cubic Li5Au8Sn3 (space group Pm-3m)
functional: PBEsol
net magnetization: 0.00 μB/atom

NaNiAs (space group P4/nmm)
functional: r2SCAN
net magnetization: 0.00 μB/atom

trigonal ZrNb3Sn2C2 (space group P3m1)
functional: PBEsol
net magnetization: 0.00 μB/atom

hexagonal AlB (space group P63/mmc)
functional: r2SCAN
net magnetization: 0.00 μB/atom

KTl(CN)4 (space group Cmmm)
functional: r2SCAN
net magnetization: 0.00 μB/atom

rhombohedral CaY2Co2 (space group R-3m)
functional: r2SCAN
net magnetization: 0.00 μB/atom

NaLi3Zn2I8 (space group P-4)
functional: r2SCAN+rVV10
net magnetization: 0.00 μB/atom

rhombohedral Ca2MgAl3 (space group R-3m)
functional: r2SCAN
net magnetization: 0.00 μB/atom

trigonal CdSb2O6 (space group P-31m)
functional: r2SCAN
net magnetization: 0.00 μB/atom

Na3Sc(BO3)2 (space group Pnnm)
functional: r2SCAN
net magnetization: 0.00 μB/atom

tetragonal CaMg2Pt2 (space group I4/mmm)
functional: r2SCAN
net magnetization: 0.00 μB/atom

trigonal CaZr2CF4 (space group P-3m1)
functional: r2SCAN+rVV10
net magnetization: 0.00 μB/atom

orthorhombic KBiSe2 (space group Fdd2)
functional: r2SCAN+rVV10
net magnetization: 0.00 μB/atom

Cs2BeF4 (space group Pnma)
functional: r2SCAN
net magnetization: 0.00 μB/atom

Mg5HgTl3Al (space group P4mm)
functional: PBE
net magnetization: 0.00 μB/atom

tetragonal LiVPO4 (space group P4122)
functional: r2SCAN
net magnetization: 0.00 μB/atom

monoclinic GaAlV2O8 (space group Cm)
functional: PBE
net magnetization: 0.00 μB/atom

Zr2GeTe2 (space group R-3m)
functional: r2SCAN+rVV10
net magnetization: 0.00 μB/atom

orthorhombic LiAu2I3 (space group Fmmm)
functional: r2SCAN+rVV10
net magnetization: 0.00 μB/atom

orthorhombic NaTlI (space group Cmcm)
functional: r2SCAN+rVV10
net magnetization: 0.00 μB/atom

CsLi2Cl3 (space group Imm2)
functional: r2SCAN
net magnetization: 0.00 μB/atom

orthorhombic BaThS3 (space group Cmcm)
functional: HSE06
net magnetization: 0.00 μB/atom

tetragonal LaAc2In (space group P4/mmm)
functional: r2SCAN+rVV10
remark: the magnetic order is undecided
net magnetization: 0.00 μB/atom

KHgAs (space group Cmcm)
functional: r2SCAN+rVV10
net magnetization: 0.00 μB/atom

Ta2TcRu (space group Fm-3m)
functional: r2SCAN
net magnetization: 0.00 μB/atom

orthorhombic AlBN2 (space group Pmc21)
functional: HSE06
net magnetization: 0.00 μB/atom

monoclinic potassium bismuth disulfide (KBiS2) (space group P21/c)
functional: r2SCAN+rVV10
net magnetization: 0.00 μB/atom

tetragonal NiAuAl4 (space group I41/amd)
functional: r2SCAN
net magnetization: 0.00 μB/atom

orthorhombic Nb2SnSb3 (space group Fmm2)
functional: PBE
net magnetization: 0.00 μB/atom

tetragonal LiMg2Ag (space group P4/mmm)
functional: r2SCAN
net magnetization: 0.00 μB/atom

LiYRh4H (space group F-43m)
functional: PBEsol
net magnetization: 0.00 μB/atom

Tc3Sb4As3 (space group Im-3m)
functional: r2SCAN
net magnetization: 0.00 μB/atom